DFT results

Compound & Space group & Functional & Excess of the smallest direct bandgap over the fundamental bandgap at the DD-r2SCANH level [eV] \\
\hline
cubic potassium hexabromopalladate & - & DD-r²SCANH with spin-orbit coupling & 0.11 \\
Na$_{3}$CuC$_{4}$ & I$\bar{4}$m2 & DD-r²SCANH with spin-orbit coupling & 0.12 \\
NaSiBO$_{4}$ & Pca2$_{1}$ & DD-r²SCANH & 0.05 \\
BaSrNF & R3m & DD-r²SCANH with spin-orbit coupling & 0.04 \\